Calculated properties

HSE06 + SOC predicts that holes in monoclinic SrBiCuSe3 (P2_1/m) has a 600 K Seebeck coefficient when doped to 1e+18 carriers per cubic centimeter of 657 μV/K, a 600 K Seebeck coefficient when doped to 1e+19 carriers per cubic centimeter of 461 μV/K, a 600 K Seebeck coefficient when doped to 1e+20 carriers per cubic centimeter of 260 μV/K and a 600 K Seebeck coefficient when doped to 1e+21 carriers per cubic centimeter of 52 μV/K.

r2SCAN + SOC predicts that electrons in benitoite-type KMgP3O9 has a 600 K Seebeck coefficient when doped to 1e+18 carriers per cubic centimeter of -500 μV/K, a 600 K Seebeck coefficient when doped to 1e+19 carriers per cubic centimeter of -304 μV/K and a 600 K Seebeck coefficient when doped to 1e+20 carriers per cubic centimeter of -130 μV/K.

r2SCAN + SOC gives electrons in CaZn2F6 (P-31m) a 600 K Seebeck coefficient when doped to 1e+18 carriers per cubic centimeter of -506 μV/K, a 600 K Seebeck coefficient when doped to 1e+19 carriers per cubic centimeter of -310 μV/K and a 600 K Seebeck coefficient when doped to 1e+20 carriers per cubic centimeter of -133 μV/K.

r2SCAN + SOC predicts that electrons in rhombohedral ZnGeAsP (R3m) (remark: The undoped crystal's own electrons and holes change the coefficient by 10 μV/K or more up to 10¹⁹ per cm³ at 300 K, up to 10²⁰ at 600 K and up to 10²⁰ at 900 K, and the second set's often at heavier doping and lower temperature too. Those values hang on the overlap, and on giving electrons and holes the same relaxation time. r2SCAN can close a real gap. HSE06 gives these bands a gap of 0.04 eV) has a 600 K Seebeck coefficient when doped to 1e+18 carriers per cubic centimeter of -74 μV/K, a 600 K Seebeck coefficient when doped to 1e+19 carriers per cubic centimeter of -83 μV/K, a 600 K Seebeck coefficient when doped to 1e+20 carriers per cubic centimeter of -125 μV/K and a 600 K Seebeck coefficient when doped to 1e+21 carriers per cubic centimeter of -51 μV/K.

HSE06 + SOC gives electrons in MgTe (F-43m) a 600 K Seebeck coefficient when doped to 1e+18 carriers per cubic centimeter of -402 μV/K, a 600 K Seebeck coefficient when doped to 1e+19 carriers per cubic centimeter of -226 μV/K and a 600 K Seebeck coefficient when doped to 1e+20 carriers per cubic centimeter of -136 μV/K.

HSE06 + SOC gives electrons in Li2PtF6 (P42/mnm) a 600 K Seebeck coefficient when doped to 1e+18 carriers per cubic centimeter of -817 μV/K, a 600 K Seebeck coefficient when doped to 1e+19 carriers per cubic centimeter of -619 μV/K, a 600 K Seebeck coefficient when doped to 1e+20 carriers per cubic centimeter of -420 μV/K and a 600 K Seebeck coefficient when doped to 1e+21 carriers per cubic centimeter of -219 μV/K.

r2SCAN + SOC predicts that holes in monoclinic VAs2 (C2/m) (remark: The undoped crystal's own electrons and holes change the coefficient by 10 μV/K or more up to 10²¹ per cm³ at 300 K, up to 10²¹ at 600 K and up to 10²¹ at 900 K, and the second set's often at heavier doping and lower temperature too. Those values, of which some even have their sign reversed, hang on the overlap, and on giving electrons and holes the same relaxation time. r2SCAN can close a real gap. HSE06 gives these bands no gap) has a 600 K Seebeck coefficient when doped to 1e+18 carriers per cubic centimeter of -27 μV/K, a 600 K Seebeck coefficient when doped to 1e+19 carriers per cubic centimeter of -26 μV/K, a 600 K Seebeck coefficient when doped to 1e+20 carriers per cubic centimeter of -19 μV/K and a 600 K Seebeck coefficient when doped to 1e+21 carriers per cubic centimeter of 49 μV/K.

HSE06 + SOC predicts that holes in monoclinic K3BP2 (C2/c) has a 600 K Seebeck coefficient when doped to 1e+18 carriers per cubic centimeter of 695 μV/K, a 600 K Seebeck coefficient when doped to 1e+19 carriers per cubic centimeter of 497 μV/K, a 600 K Seebeck coefficient when doped to 1e+20 carriers per cubic centimeter of 304 μV/K and a 600 K Seebeck coefficient when doped to 1e+21 carriers per cubic centimeter of 133 μV/K.